Computed values

Formula; Case; Theory; Remark; Result
adsorbed CH3CH2CH2CH on Si-terminated C54-TiSi2(111); -; rev-vdW-DF2; -; "net Bader charge on the adsorbate -1.31 e; work function change on adsorption (one adsorbate per 1.36 nm²) -0.33 eV; highest harmonic wavenumber of the adsorbate 3001 cm-1"
Ru(CH3C(CH2)CHC(CH2)CH2) surface species on the (10-15) facet of Ru; -; rev-vdW-DF2; -; "net Bader charge on the adsorbate -0.30 e; work function change on adsorption (one adsorbate per 1.35 nm²) -0.60 eV; highest harmonic wavenumber of the adsorbate 3136 cm-1"
CH2CCHCH adsorbed on Si-terminated PtSi(011) (axes b < a < c); -; rev-vdW-DF2; -; "net Bader charge on the adsorbate -1.30 e; work function change on adsorption (one adsorbate per 1.58 nm²) -0.39 eV; highest harmonic wavenumber of the adsorbate 3104 cm-1"
CH3CHCH2N(CH3)CH3 on Ni/Si-terminated NiSi(111); -; rev-vdW-DF2; -; "net Bader charge on the adsorbate -0.54 e; work function change on adsorption (one adsorbate per 1.16 nm²) -0.99 eV; highest harmonic wavenumber of the adsorbate 3031 cm-1"
HfI4 on NH-covered TiN(111) (θ = 1 ML NH, next-layer N sites); coverage 1.08 per nm², intact; r2SCAN+rVV10; an idealized termination; "net Bader charge on the adsorbate 0.06 e; work function change on adsorption 3.42 eV"
ethanethiol inhibitor adsorbed on uncovered Al(111); coverage 0.91 per nm², intact; r2SCAN+rVV10; some Bader basins are ill defined; net Bader charge on the adsorbate -0.09 e
BF3 adsorption complex on OH-covered amorphous HfO2, with 6.7 OH groups/nm²; coverage 0.84 per nm², intact; r2SCAN+rVV10; "one small patch, and a learned potential made the glass; a bond of the surface opens"; "net Bader charge on the adsorbate -0.06 e; vacuum level shift on adsorption 0.45 eV"
CH2CCHC(CH2)O on a ScSi(010) surface terminated by both Sc and Si atoms (indexed with c < a < b); -; rev-vdW-DF2; -; "net Bader charge on the adsorbate -1.91 e; work function change on adsorption (one adsorbate per 1.16 nm²) 0.67 eV; highest harmonic wavenumber of the adsorbate 3110 cm-1"
H2 on Rh(111) in the presence of preadsorbed acac (1.3 ligands/nm²); 1.57 nm² cell, acac: acetylacetonate; rev-vdW-DF2; it may split as it lands; "net Bader charge on the adsorbate 0.02 e; work function change on adsorption -0.07 eV; highest harmonic wavenumber of the adsorbate 2289 cm-1"
MoO(OH)Cl2(ads) on β-Mo2N(001) (Mo/N-term.); -; rev-vdW-DF2; -; "net Bader charge on the adsorbate -1.31 e; work function change on adsorption (one adsorbate per 1.08 nm²) 0.18 eV; highest harmonic wavenumber of the adsorbate 3594 cm-1"
CCHCHCHCCHC* on Ni(111); -; rev-vdW-DF2; -; "net Bader charge on the adsorbate -1.15 e; work function change on adsorption (one adsorbate per 0.85 nm²) -0.92 eV; highest harmonic wavenumber of the adsorbate 3073 cm-1"
NH3 adsorbate on Si(111) with a complete Si–Cl termination layer; coverage 0.87 per nm², intact; r2SCAN+rVV10; -; "net Bader charge on the adsorbate 0.01 e; vacuum level shift on adsorption 0.03 eV"
SiFN(CH3)2 adsorbed at the Ni-terminated (100) face of δ-Ni2Si, with axes b < a < c; -; rev-vdW-DF2; -; "net Bader charge on the adsorbate 0.23 e; work function change on adsorption (one adsorbate per 1.05 nm²) -0.59 eV; highest harmonic wavenumber of the adsorbate 3049 cm-1"
SiN(CH3)2 on Si-terminated NbSi2(10-12); -; rev-vdW-DF2; -; "net Bader charge on the adsorbate -0.03 e; work function change on adsorption (one adsorbate per 1.53 nm²) -0.63 eV; highest harmonic wavenumber of the adsorbate 3011 cm-1"
CCHCHCC on Al/Ni-terminated NiAl(110); -; rev-vdW-DF2; -; "net Bader charge on the adsorbate -2.12 e; work function change on adsorption (one adsorbate per 0.94 nm²) -0.49 eV; highest harmonic wavenumber of the adsorbate 3071 cm-1"
MoO(OH) on Si-terminated Mo3Si(110); -; rev-vdW-DF2; -; "net Bader charge on the adsorbate -1.21 e; work function change on adsorption (one adsorbate per 1.35 nm²) -0.06 eV; highest harmonic wavenumber of the adsorbate 3561 cm-1"
TaF5 adsorbed on α-quartz SiO2(0001) with 9.7 geminal silanols per nm²; coverage 0.70 per nm², intact; r2SCAN+rVV10; -; "net Bader charge on the adsorbate -0.09 e; vacuum level shift on adsorption 0.35 eV"
SiMe3(NHSiMe3) adsorbed on a free monolayer of h-BN; coverage 0.74 per nm², intact; r2SCAN+rVV10; -; "net Bader charge on the adsorbate 0.00 e; vacuum level shift on adsorption -0.14 eV"
CH on Al/Rh-terminated RhAl(110); -; rev-vdW-DF2; -; "net Bader charge on the adsorbate -1.42 e; work function change on adsorption (one adsorbate per 1.01 nm²) -0.10 eV; highest harmonic wavenumber of the adsorbate 2990 cm-1"
HfCp2Me2 adsorbed on Si0.5Ge0.5(100)-(2×1), with one H on each dimer atom; coverage 0.82 per nm², intact; r2SCAN+rVV10; one random arrangement of the alloy; "net Bader charge on the adsorbate -0.02 e; vacuum level shift on adsorption -0.15 eV"
bare m-ZrO2(-111) with adsorbed BCl3; coverage 0.75 per nm², intact; r2SCAN+rVV10; -; "net Bader charge on the adsorbate 0.06 e; vacuum level shift on adsorption 0.71 eV"
HF* on bixbyite In2O3(111) fluorinated to 10.1 F per nm²; coverage 0.56 per nm², intact; r2SCAN+rVV10; one of several forms of this termination; "net Bader charge on the adsorbate -0.01 e; vacuum level shift on adsorption -0.12 eV"
Ti(CH3CH(CH3)O)2 adsorbed on Al-terminated γ-TiAl(110); -; rev-vdW-DF2; -; "net Bader charge on the adsorbate -0.61 e; work function change on adsorption (one adsorbate per 1.37 nm²) -0.91 eV; highest harmonic wavenumber of the adsorbate 3014 cm-1"
CH3CH2CH adsorbate on the Si termination of TiSi(210) (axis convention b < c < a); -; rev-vdW-DF2; -; "net Bader charge on the adsorbate -1.14 e; work function change on adsorption (one adsorbate per 0.97 nm²) -0.51 eV; highest harmonic wavenumber of the adsorbate 3017 cm-1"